DFT results

With PBE0-D3(BJ)//ωB97X-D3(BJ), we obtain for the gas-phase dissociative ionization e⁻ + SbMe2(NiPr2) → SbMe2 + NiPr2⁺ (rearranged) + 2 e⁻ (remark: not checked against measurements) a thermodynamic threshold (T = 0 K) of 6.73 eV. Calculations on the gas-phase dissociative ionization e⁻ + CoCp(CO)(NCMe) → CoCp(CO)⁺ + MeCN + 2 e⁻ (NCMe: acetonitrile) with B2GP-PLYP-D3(BJ)//ωB97X-D3(BJ) (remark: not checked against measurements; a ground state's spin is unsure) yield a thermodynamic threshold (T = 0 K) of 9.01 eV. With ωB97M-V//ωB97X-D3(BJ), we obtain for the gas-phase dissociative ionization e⁻ + PH2(NiPr2) → PH(NiPr2) + H⁺ + 2 e⁻ (remark: not checked against measurements) a thermodynamic threshold (T = 0 K) of 16.54 eV. With B2GP-PLYP-D3(BJ)//ωB97X-D3(BJ), we obtain for the gas-phase dissociative electron attachment e⁻ + BMe2(NC4H8) → BMe(NC4H8)⁻ + CH3 (ligand: pyrrolidino) (remark: not checked against measurements) a thermodynamic threshold (T = 0 K) of 4.48 eV.